the gas-phase reaction InMe2(NHEt) → InMe2 + NHEt was studied in a collision-limit estimate on PBE0-D3(BJ) (remark: not checked against measurements), where its log10 k_∞ (s⁻¹), upper bound, 200 °C equals -11.3, its log10 k_∞ (s⁻¹), upper bound, 300 °C equals -5.9 and its log10 k_∞ (s⁻¹), upper bound, 400 °C equals -2.2. atomic N on the Al-terminated θ-CuAl2(001) surface (1.4 N atoms/nm², most stable site) was studied in rev-vdW-DF2 (remark: this method missed its lab check on pure metals), where its binding energy of N to the surface with respect to gaseous NH3 minus 3/2 H2 (negative when exothermic) equals -0.57 eV. gaseous HfF4(thf) (name: tetrafluoro(tetrahydrofuran)hafnium) was studied in PBE0-D3(BJ)//ωB97X-D3(BJ) (remark: not checked against measurements; the ion is at best metastable), where its vertical detachment energy of the anion equals 1.76 eV. Within r2SCAN + T-matrix and Boltzmann transport, a Ga_In center in InAs (neutral defects at 1e20 cm⁻³) (remark: this method missed its lab check; the host's gap nearly or wholly closes in this functional) is found to have a 200 K lattice thermal conductivity of 30.4 W m⁻¹ K⁻¹, a 400 K lattice thermal conductivity of 14.5 W m⁻¹ K⁻¹ and a 600 K lattice thermal conductivity of 9.05 W m⁻¹ K⁻¹. the elementary step *Ir(hfac)(CO) → *Ir(CO) + *hfac over Ir(211) (hfac: hexafluoroacetylacetonate) was studied in optB88-vdW//rev-vdW-DF2 (remark: this method puts whole depositions too far uphill), where its energy of reaction with all species adsorbed separately equals -0.35 eV. Within DFT (PBEsol), a surface Ru vacancy on Ru/Si-terminated RuSi(110) (CsCl structure) (bulk-terminated surface) (remark: the same calculation in r2SCAN missed its lab check on pure metals' adatoms) is found to have a migration energy barrier in the [001] direction of 2.06 eV, an effective diffusion barrier along [001], formation energy plus migration barrier, stoichiometric crystal at 300 °C of 2.47 eV, an E_m (⊥ [001]) of 3.41 eV and an E_a of diffusion ⊥ [001], formation energy included, stoichiometric crystal at 300 °C of 3.81 eV. the reaction NH* → H* + N* on N/Ti-terminated TiN(100) was studied in r2SCAN+rVV10//rev-vdW-DF2 (remark: not checked against measurements), where its energy of reaction with all species adsorbed separately equals 1.53 eV. Within r2SCAN + Boltzmann transport with a constant mean free path, CaPdIn2 (Cmcm) (r2SCAN cell and atomic positions, with b > c > a) (remark: this method missed its lab check; a component's sign depends on the scattering that is assumed; the bands' parts of the mean Hall coefficient nearly cancel, so unequal scattering could change even its sign) is found to have a low-field Hall coefficient R_0 for H ∥ a at T = 295 K of -0.636 ×10⁻¹⁰ m³/C, a weak-field ordinary Hall coefficient at 295 K with the magnetic field along the b axis of 4.17 ×10⁻¹⁰ m³/C, a normal Hall coefficient at 295 K in a weak magnetic field parallel to c (negative for n-type conduction) of -1.05 ×10⁻¹⁰ m³/C and a 295 K ordinary Hall coeff. (low field, avg. over directions, − for electrons, + for holes) of 0.827 ×10⁻¹⁰ m³/C. Within HSE06 hybrid DFT, K on Zn's site in wurtzite ZnO (P63mc) (in its lowest form at each charge) (remark: not checked against measurements) is found to have a lowest principal elastic dipole moment at charge 0 (positive sign: defect expands the lattice) of 12.2 eV, a middle principal value of the elastic dipole tensor P_ij at q = 0 (positive = expands the crystal) of 13.1 eV and a maximum eigenvalue of the elastic dipole tensor P_ij for q = 0 (positive = expansive) of 14.4 eV. Within r2SCAN meta-GGA, an extra Ru atom in amorphous AlN (charge +3, mean over cells' lowest sites) (remark: this method missed its lab check; a learned potential made the glass; charge or spin leaves the guest in some cells) is found to have a nearest-neighbor distance of Ru of 1.90 Å. An O atom (of a hydroxyl; neighbours Zn at 1.94 Å (which has 4 O), In at 2.13 Å (6 O), In at 2.31 Å (5 O); H at 1.046 Å; 1.05 Å from the defect) at interstitial H (charge +1; as a hydroxyl; nearest metals Zn at 2.3 Å, Zn at 2.4 Å, In at 2.6 Å, In at 2.6 Å and In at 2.8 Å) in amorphous multicomponent oxide with In, Ga and Zn cations in a mole ratio of 3:1:2 was studied in r2SCAN ΔSCF (remark: a learned potential made the glass; without the cell's charged background, about 0.2 eV higher per unit of positive charge), where its O 1s XPS binding energy shift vs. the mean over O atoms in the defect-free film equals 1.22 eV. half-Heusler MgPdSb (F-43m) (averaged over orientations, single crystal with fully diffuse surfaces) was studied in RPBE + a Boltzmann size-effect model (remark: not checked against measurements; its bulk resistivity comes from a calculation that missed its lab check), where its resistivity of a 5 nm wide square wire at 295 K equals 35.5 uOhm cm, its resistivity of a 10 nm wide square wire at 295 K equals 23.7 uOhm cm, its resistivity of a 20 nm wide square wire at 295 K equals 17.7 uOhm cm and its resistivity of a 50 nm wide square wire at 295 K equals 14.3 uOhm cm. Within r2SCAN-D4//PBE0-D3(BJ), gaseous Cr(CO)3 (remark: a ground state's spin is unsure) is found to have an energy of the singlet relative to the quintet of -20.3 kJ/mol and an E(triplet) − E(quintet) of 19.8 kJ/mol. Within r2SCAN meta-GGA, W (Im-3m) (one-dimensional strain normal to (100), laterally clamped) (remark: past the first instability in r2SCAN) is found to have a smallest Christoffel matrix eigenvalue ρv² over all directions at 18% tensile strain of 17.7 GPa, a smallest Christoffel matrix eigenvalue ρv² over all directions at 21% tensile strain of -4.9 GPa and a smallest Christoffel matrix eigenvalue ρv² over all directions at 24% tensile strain of -32.8 GPa. Within r2SCAN+rVV10, the band of the Si-H stretch of SiH bonded to two Ge and Si (mixed with the Si-H stretch of SiH bonded to three Ge; 2 modes per cell) at the reacting site before the step Si-H* + Hf(NMe2)4 → Si-Hf(NMe2)3* + HNMe2 on Si0.5Ge0.5(100)-(2×1), with one H on each dimer atom (1.2 nm² cell) (remark: one random arrangement of the alloy) is found to have an ω_harm (intensity-weighted mean) of 2160 cm-1, an anharmonic frequency (Morse estimate) of 2079 cm-1 and a harmonic vibrational frequency upon H-to-D isotopic substitution of 1554 cm-1. Within ωB97M-V/SMD//B3LYP-D4, the first intermediate species in the mechanism by which OH⁻ splits the Si–Ge linkage of SiH2F–GeH3 (a molecular cluster model of SiGe) in water (3 further explicit waters, etchant at 1 mol/L, associative path; at this point: adduct) is found to have a Wiberg bond index of the Si–Ge bond to the leaving group of 0.92, an IAO atomic charge at the Si centre of 0.96 e, a q_IAO(leaving Ge) of 0.12 e and a Wiberg bond order of the new Si–O bond of 0.52. The reaction O(surface) + Cl2(g) → 2 Cl(surface) + 1/2 O2(g) on (111)-oriented bixbyite In2O3 with 1.7 oxygen atoms per nm² of its clean surface exchanged for chlorine at 2 Cl per O (surface area of 1.78 nm² per cell) was studied in rev-vdW-DF2//r2SCAN+rVV10 (remark: not checked against measurements), where its mean ΔE_rxn from zero up to this coverage equals -2.01 eV. Within ωB97M-V without VV10//ωB97X-D3(BJ), gaseous OsO3F (name: fluorotrioxoosmium) is found to have a dipole moment μ of 1.08 D. A surface N atom (bonded to 2 H and Si, and to Hf of the adsorbate; level with the adsorbate-free surface's top heavy atom; one of 2 alike) beside intact adsorbed HfCl4 on Si(100)-(2×1) with one NH2 and one H coadsorbed on each dimer in a non-alternating arrangement along the row (adsorbed at a surface density of 0.85 × 10¹⁴ per cm²) was studied in PBEsol ΔSCF on r2SCAN+rVV10 geometries (remark: its lab check passed, but had no case like this), where its binding energy E_b of the nitrogen 1s level with respect to the vacuum level of the surface without adsorbates (calibrated to one measured line) equals 403.03 eV. An F atom (in F5W; bonded to W, and to 2 Hf of the surface) of reacted WF6 (split into F5OW (with O from the slab, on Hf) and F (on Hf)) on bare monoclinic HfO2(001) (coverage 0.95 per nm²) was studied in HSE06 ΔSCF on r2SCAN+rVV10 geometries (remark: not checked against measurements; the surface is metastable, as it has a lower form; other products may be lower), where its F 1s binding energy minus that of F bonded to W in gaseous WF6 equals -0.96 eV. A Si atom (bonded to 1 O at 1.57 Å and 3 N at 1.67 to 1.89 Å; 2.5 Å from the defect's centre; 0.4 Å into the amorphous Si3N4 from the interface) at an O vacancy (charge +2; 1.4 Å into the amorphous SiO2 from the interface) in a stack of SiO2/Si3N4 was studied in HSE06 hybrid DFT (remark: one small model of the interface), where its ground-state intrinsic atomic orbital (IAO) charge on the silicon atom equals 1.59 e. Al2O3 (R-3c) (corundum phase, (11-20) biaxial tension, equal in-plane strains, relaxed along the plane normal) was studied in r2SCAN meta-GGA (remark: past the first instability in r2SCAN), where its ε_⊥ at biaxial strain ε_∥ = 10% equals -5.7 %, its ε_⊥ at biaxial strain ε_∥ = 12% equals -7.0 %, its ε_⊥ at biaxial strain ε_∥ = 14% equals -8.2 % and its ε_⊥ at biaxial strain ε_∥ = 16% equals -9.4 %. interstitial H in amorphous In-Zn oxide (In:Zn = 1:2) (156-atom sample no. 6, Fermi level at the conduction band minimum, against ½H2) was studied in HSE06 (relaxed in HSE06) (remark: a learned potential made the glass; the activation energy is too high, to judge by measurements), where its sum of the lowest formation energy and the long-range migration barrier, charge +1 equals 0.21 eV. Within r2SCAN+rVV10, the reaction MoOF4 → MoOF3* + F* at a full inhibitor layer of (dimethylamino)trimethylsilane (bound by SiMe3(NMe2) + H* → SiC3H9* + C2H7N; 2.8 per nm²), less one molecule per cell, on amorphous SiO2 with 4.1 OH per nm² (1.45 nm² cell) (remark: not checked against measurements; one patch of a glass that a learned potential made; the slab has a lower form) is found to have a ΔE, separated reactants → adsorbed products of -0.80 eV.